HSE06 hybrid DFT run on Ba3Ga2Ge2 (space group Immm, #71) finished: DOS within ~0.4 eV of EF = 0.295 states/eV per atom
PET-MAD-S 1.6 (machine-learned potential) run on Nb2W8Mo(100) surface (space group C2/m, #12), t_film = 15.6 Å finished: surface energy per unit area = 3.37 J/m^2
DFT (PBEsol) run on Hg3Zn3Se3STe2 (space group Cm, #8) finished: volume per atom = 26.8 Å³/atom
HSE06 hybrid DFT run on Pd3PtGe2 (space group C2/c) finished: calculated band gap = 0.00 eV
DFT (PBEsol) run on Li6NCl3 (space group P-3m1), (11-20) surface, 7.2 Å film finished: surface energy per unit area = 0.47 J/m^2
optPBE-vdW run on chalcopyrite zinc germanium phosphide, Nb(Ge) center, on 1 of 8 sublattice sites (remark: doubtful: it includes the strain energy of another functional's geometry) finished: substitutional energy = 0.55 eV
r2SCAN-L run on Hf6PtAl2 (space group P-62m), Cd substituting for Al, 1 in 6 finished: DOS within ~0.4 eV of EF = 0.902 states/eV per atom
DFT (PBEsol) run on Ti3VFe4(110) surface (space group P4/mmm, #123), t_film = 4.1 Å finished: DOS within ~0.2 eV of EF = 1.157 states/eV per atom, spin polarisation near the Fermi level = -21.35 %
r2SCAN meta-GGA run on CoNi3Al3 (space group Imm2), (010) surface, 8.8 Å film finished: net spin moment = 0.26 μB per atom
r2SCAN meta-GGA run on MgPbSn2Te4 (space group P2/m, #10) finished: calculated ε(lowest unoccupied) − ε(highest occupied) = 0.121 eV
r2SCAN meta-GGA run on L12 Mn3Ge, Cd(Mn) center, on 1 of 24 sublattice sites finished: substitutional energy = 0.87 eV
DFT (PBEsol) run on Au3CuGa2(010) surface (space group Pmmn, #59), t_film = 10.7 Å finished: work function Φ = 4.55 eV
r2SCAN+D3(BJ) run on VTaO4(001) surface (space group P21/c, #14), t_film = 5.0 Å (remark: doubtful: it includes the strain energy of another functional's geometry) finished: surface energy per unit area = 1.59 J/m^2
r2SCAN+D3(BJ) run on PdZn3 (space group I4/mmm, #139), Vac(Zn) (q = 0) center (site 1 of 2), 36-atom supercell, Zn-rich conditions finished: ΔEf = 1.15 eV
r2SCAN meta-GGA run on Sr3TiO5 (space group I4/mcm) finished: cell length a = 6.896 angstrom, lattice parameter c = 11.45 angstrom
SCAN run on ordered GeTe0.25Se0.75 (space group Pm-3m, #221) (remark: doubtful: it includes the strain energy of another functional's geometry) finished: enthalpy of mixing ΔH_mix from the Fm-3m end members GeTe and GeSe = 24.34 meV atom⁻¹
DFT (PBEsol) run on Y3PtPd2In3 (space group P-62m, #189) finished: DOS within ~0.2 eV of EF = 0.746 states/eV per atom
SOGGA run on arsenopyrite-type rhodium diphosphide, Fe(Rh) center, on 1 of 12 sublattice sites finished: calculated widest band gap in the vicinity of the Fermi level = 0.453 eV, calculated ε(lowest unoccupied) − ε(highest occupied) = 0.000 eV [observed: undoped RhP2 (P21/c): optical gap 1.0 eV (powder, 298 K, approximate, diffuse reflectance)]
LAK run on ScInSe2 (space group R3m, #160), Br(Se) center (site 2 of 2), on 1 of 14 sublattice sites (remark: doubtful: it includes the strain energy of another functional's geometry) finished: substitutional energy = -0.73 eV
r2SCAN0 run on ordered Hg0.875Zn0.125Te (space group Amm2, #38) finished: calculated widest band gap in the vicinity of the Fermi level = 0.873 eV, calculated ε(lowest unoccupied) − ε(highest occupied) = 0.873 eV
r2SCAN meta-GGA run on Ba2AgZn4Al3 (space group P-4m2, #115), Cd(Ag) center, on 1 of 4 sublattice sites finished: cell length a = 4.642 angstrom, lattice parameter c = 10.61 angstrom, mean dopant-site bond length (CN = 4) = 2.711 angstrom, change in cell volume per atom = 0.426 %
HSE06 hybrid DFT run on Nb3TiC2Ge2(11-20) surface (space group P3m1, #156), t_film = 6.3 Å finished: calculated band gap = 0.00 eV
BEEF-vdW run on NbTa4Mo4 (space group Imm2, #44) finished: DOS within ~0.4 eV of EF = 0.820 states/eV per atom, enthalpy of mixing ΔH_mix from the I4/mmm end members NbMo8 and NbTa8 = -128.9 meV atom⁻¹
rVV10 run on Bi2Sb4STe8 (space group Cm, #8), 2D form, 2 ML finished: valence band maximum below the vacuum level = 5.12 eV